Computed values

Q: What does r2SCAN+rVV10 with HSE06 band edges give for the InBr(111) (Cmcm)/Ta$_3$N$_5$(001) (Cmcm) interface?
A: The E$_v$(film) - E$_v$(substrate) is 1.82 eV and the E$_c$(film) - E$_c$(substrate) is 0.889 eV.

Q: What does r2SCAN+rVV10 with HSE06 band edges give for a Cu$_2$GeTe$_3$(101) (Imm2) contact on GaS(0001) (P6$_3$/mmc) (remark: this method failed a lab check: a barrier's change between two metals on one substrate)?
A: The Φ$_{Bn}$ is 0.620 eV and the Φ$_{Bp}$ is 1.66 eV.